First-principles data

* divanadium carbide (space group P-3m1): DFT (r2SCAN) density of states N(E) averaged over approximately E<sub>F</sub> ± 0.2 eV 0.399 states/eV per atom, mean Fermi speed 2.172 10⁵ m/s
* SrBaTi<sub>2</sub>O<sub>6</sub> (space group Fm-3m): DFT (LDA) (remark: doubtful: it includes the strain energy of another functional's geometry) formation energy from the elements -3.48 eV/atom
* zinc metasilicate (space group R32): HSE06@PBE calculated E<sub>g</sub>^dir 5.713 eV
* ordered Ga<sub>0.5</sub>Al<sub>0.5</sub>N (space group P3m1): HSE03 calculated energy band gap 4.00 eV
* PtNi<sub>3</sub>Si<sub>4</sub> (space group Pm), under biaxial strain of -1.5% in the (001) plane: PET-OMat-S (machine-learned potential) strain energy per atom 4.841 meV/atom, mean in-plane normal stress in the tension-positive convention -4.037 GPa
* YIrC2 (space group Amm2): DFT (PBE) mass per unit volume 9.245 g/cc, mean nearest-neighbour distance 1.878 Å, cell length a 3.603 Å, b lattice parameter 4.636 Å, unit cell dimension c 6.563 Å, mean distance d<sub>avg</sub> of the 4 nearest atoms from the Ir site 2.099 Å
* NbWAl6 (space group P4/mmm): DFT (PBEsol) V/N 15.3 Å3/atom
* La<sub>3</sub>Ga<sub>2</sub>Al<sub>2</sub>Cl (space group Cm), under uniaxial strain of +1.6% in the [010] direction: MACE-MPA-0 (machine-learned potential) strain energy per atom 1.583 meV/atom, axial stress under uniaxial loading (tensile positive) 1.275 GPa
* γ′-Fe4N (space group Pm-3m), spins alternating (111) planes: rSCAN total magnetic moment per atom 0.00 μB/atom [experimental value: Fe4N (cubic, Pm-3m): saturation moment per atom 1.78 μB (low temperature)]
* InAlO<sub>3</sub>, ultrathin sheet, same cell size and shape as GaAlO<sub>3</sub>: PBEsol+SOC (remark: doubtful) valence band maximum below the vacuum level 8.51 eV
* Ge<sub>2</sub>SiC (space group Pmm2), at a pressure of 9 GPa: DFT (PBE) density of states N(E) averaged over approximately E<sub>F</sub> ± 0.2 eV 0.136 states/eV per atom
* PbZnSSe (space group P3m1): DFT (LDA) V/N 26.4 Å3/atom
* Na<sub>3</sub>MnCPO<sub>7</sub> (space group P2<sub>1</sub>/m), under uniaxial strain of +1% in the [001] direction: DFT (PBEsol) total magnetic moment per atom 0.38 μB/atom
* vacancy-ordered double perovskite cesium hexachlorostannate, (110) biaxial strain, ε<sub>∥</sub> = -3%, ε<sub>⊥</sub> = 0: DFT (PBE) lowest Γ-point phonon frequency excluding acoustic modes (imaginary reported as negative) 37.71 cm⁻¹
* HgSn2ZnS4 (space group P4/nmm): rVV10 V/N 25.2 Å3/atom
* SnHgSeTe (space group Pmm2), under uniaxial strain of +4.5% in the [010] direction: PBE+D3(BJ) calculated energy band gap 0.00 eV
* Cs<sub>2</sub>AlGaS<sub>4</sub> (space group C2), (001) biaxial strain, ε<sub>∥</sub> = +2.4%, ε<sub>⊥</sub> = 0: rev-vdW-DF2 (remark: doubtful) hole conductivity effective mass (directional harmonic mean) 2.656 m0
* ordered Zr<sub>0.25</sub>Hf<sub>0.75</sub>Si (space group Cmc2<sub>1</sub>), Cmc21-type order, 40% pairs of dissimilar atoms: DFT (LDA) (remark: doubtful: it includes the strain energy of another functional's geometry) formation energy from the elements -0.93 eV/atom
* Li2MnCoP2 (space group P-4m2), +1% biaxial strain in the (001) plane, other dimensions held: MACE-MPA-0 (machine-learned potential) strain energy per atom 1.616 meV/atom, mean in-plane normal stress in the tension-positive convention 1.867 GPa
* silver indium tungstate (space group P2): DFT (PBEsol) mass per unit volume 8.043 g/cc, mean nearest-neighbour distance 1.914 Å, cell length a 4.968 Å, b lattice parameter 5.876 Å, unit cell dimension c 5.082 Å, lattice angle β of the conventional cell 91.13 °
* CoNi<sub>2</sub>Cu (space group R3m): PBE+D2 (remark: doubtful: it includes the strain energy of another functional's geometry) formation energy from the elements 0.04 eV/atom
* Sc<sub>2</sub>ZnPb (space group P4/mmm), under uniaxial strain of +1.5% in the [100] direction: TPSS density of states N(E) averaged over approximately E<sub>F</sub> ± 0.2 eV 0.637 states/eV per atom, mean Fermi speed 3.168 10⁵ m/s
* WHfV2O8 (space group Cmmm), spins alternating (001) planes: DFT (LDA) V/N 10.5 Å3/atom
* HfSnSe<sub>4</sub> (space group P-4m2): MACE-MPA-0 (machine-learned potential) formation energy from the elements -0.62 eV/atom
* niobium dioxide, ultrathin sheet: DFT (r2SCAN) density of states N(E) averaged over approximately E<sub>F</sub> ± 0.2 eV 0.713 states/eV per atom
* tin triphosphide (space group R-3m), under uniaxial strain of +4.5% in the [0001] direction: optB88-vdW density of states N(E) averaged over approximately E<sub>F</sub> ± 0.2 eV 0.230 states/eV per atom, strain energy per atom 4.036 meV/atom, axial stress under uniaxial loading (tensile positive) 1.291 GPa
* ordered In<sub>0.5</sub>Ga<sub>0.5</sub>Se, ultrathin sheet: HSE03 calculated energy band gap 2.05 eV
* NbRu<sub>2</sub>Ag (space group Fm-3m): PET-MAD-S 1.6 (machine-learned potential) lowest Γ-point phonon frequency excluding acoustic modes (imaginary reported as negative) 134.7 cm⁻¹
* ordered Ge<sub>0.5</sub>Si<sub>2.5</sub>N<sub>4</sub> (space group I-4), under uniaxial strain of -1.5% in the [110] direction: SevenNet-l3i5 (machine-learned potential) strain energy per atom 2.515 meV/atom, axial stress under uniaxial loading (tensile positive) -5.368 GPa
* L11 PtCu (space group R-3m): DFT (PBEsol) density of states N(E) averaged over approximately E<sub>F</sub> ± 0.2 eV 0.419 states/eV per atom, mean Fermi speed 7.483 10⁵ m/s
* YInN<sub>2</sub> (space group I4<sub>1</sub>/amd): WC electron effective mass 0.16 m0
* RbCuSe (space group F-43m): DFT (r2SCAN) formation energy from the elements -0.11 eV/atom